DFT results

LiAgGa2S4 [#121] / SevenNet-l3i5 (machine-learned potential) (remark: without LO-TO splitting) / ω_max(Γ): 388 cm^-1
YScCu2Ga2 [#164], at 3 GPa / HSEsol / V/N: 17 Å3/atom
Ca4Nb2S9 [#176] / DFT-PBEsol / frequency of the lowest Γ-point optical mode (negative values denote imaginary frequencies): -91.62 cm^-1 / one-third of the trace of the high-frequency dielectric tensor: 7.062 / direction-averaged n(0): 2.657
Mg3ZnCd [Cm] / HSEsol / V/N: 21 Å3/atom
AgMg2GaO4 [#121] / DFT-PBEsol / V/N: 13 Å3/atom
ordered KAl0.5Ga0.5Se2 [#82] / LAK / calculated band gap: 3.0 eV
Al3P2As [#21] / DFT-HSE06 / calculated direct gap E_g,dir: 2.190 eV
Heusler MnCo2Sn / PBEsol+DMFT / largest persistent d-electron local moment in the paramagnet: 3.560 μB / highest instantaneous on-site magnetic moment of the d electrons: 3.708 μB
HfInSn [#63] / DFT-r2SCAN / ρ_calc: 10.25 g cm⁻³ / mean NN distance: 2.956 angstrom / lattice constant a: 4.153 angstrom / unit cell dimension b: 15.38 angstrom / lattice parameter c: 4.178 angstrom / mean distance between the hafnium site and the 12 closest atoms: 3.182 angstrom
Al2BP3 [I-4m2] / DFT-PBEsol / Voigt–Reuss–Hill shear modulus: 58.34 GPa / E_Hill: 147.4 GPa / elastic stiffness coefficient c11: 188.3 GPa / elastic stiffness coefficient c12: 37.15 GPa / elastic stiffness coefficient c13: 72.96 GPa
Sc6As2PSe3 [#12], -1.2% uniaxial strain along [100] / DFT-r2SCAN / V/N: 20 Å3/atom
ordered LiBeAs0.25P0.75 [#44] / DFT-HSE06 / calculated band gap: 2.0 eV